Computed values

| compound | space group | system | method | result |
|---|---|---|---|---|
| GaSn2Bi | I-42d | - | r2SCAN+rVV10 | bulk modulus B_0 44 GPa |
| Li2Cr(CO3)(PO4) | P21 | - | r2SCAN+U | minimum optical phonon frequency at q = 0 90 cm⁻¹ |
| Al2Te4O11 | P21/c | (101) surface | r²SCAN | IP 6.19 eV |
| SrY2Se4 | Pnma | - | evGW0 from r2SCAN | smallest direct gap from eigenvalue self-consistent GW0 3.06 eV |
| Fe10OF19 | Amm2 | - | r2SCAN+U | ρ_calc 4.29 g/cm³; energy relative to competing phases 10 meV atom⁻¹ |
| CaLaMg | P4/nmm | - | r2SCAN+rVV10 | ρ_calc 3.32 g/cm³; energy relative to competing phases 23 meV atom⁻¹; cohesive energy E_c 2.81 eV/atom; DOS(E_F) 0.79 per eV per atom |
| Hf3Co8Cu | R3m | - | r²SCAN | enthalpy of formation -0.20 eV/atom |
| Ti3GeO | Cmcm | - | r2SCAN with the coupling to phonons | linear specific heat coefficient γ_el (r2SCAN, incl. any SOC correction) 8.12 mJ/(mol K²) |
| BaZn2(PO4)2 | P21/c | - | HSE06 | calculated direct gap E_g^dir 6.12 eV; calculated E_gap with SO coupling 6.12 eV |
| Ba3Ag3Cd8 (010) | Immm | - | r²SCAN | surface formation energy 0.63 J/m² |
| Ba2MgCoV2F14 | C2/c | - | r2SCAN+U | ρ_calc 4.58 g/cm³; energy relative to competing phases 29 meV atom⁻¹ |
| NdMoO4 | C2/c | - | r²SCAN | phonon MFP at 50% of cumulative κ_L at 300 K from the Boltzmann transport equation with r2SCAN 21.6 nm; r2SCAN BTE 4ph share of heat-carrying phonon scattering at T = 300 K 8.2 % |
| KScW2O8 | P-3m1 | - | r2SCAN+rVV10 | volume per atom 17.0 Å³ per atom |
| Cr2AlC MAX phase | - | - | r2SCAN, from the optical spectrum | free-carrier plasma energy 2.78 eV |
| Co3Pd8 (112) | C2/m | - | r²SCAN | electron work function 4.77 eV |
| RuP4 | C2221 | - | Boltzmann equation in r2SCAN | fraction of the phonon thermal conductivity carried by interband tunneling at 300 K (r2SCAN BTE) 0.33 %; r2SCAN Boltzmann-transport lattice thermal conductivity anisotropy (highest/lowest direction) at 300 K 1.37; lattice contribution to the thermal conductivity along the least conducting axis at 300 K, calculated by solving the BTE with the r²SCAN functional 23.18 W/m·K; average phonon linewidth-to-frequency ratio at 300 K from the Boltzmann transport equation with r2SCAN 0.32 %; average lattice thermal conductivity at 300 K (r2SCAN) 27.5 W/m·K |